r²SCAN gives TiCu6Zn intermetallic (C2/m, monoclinic) a mean atoms-in-molecules (AIM) charge on Ti of 1.40 e, a mean atoms-in-molecules (AIM) charge on Cu of -0.27 e and a mean atoms-in-molecules (AIM) charge on Zn of 0.23 e.

r²SCAN gives the zirconium bismuth arsenide Zr2BiAs (R-3m, rhombohedral) a mean atoms-in-molecules (AIM) charge on Zr of 1.53 e, a mean atoms-in-molecules (AIM) charge on Bi of -1.23 e and a mean atoms-in-molecules (AIM) charge on As of -1.83 e.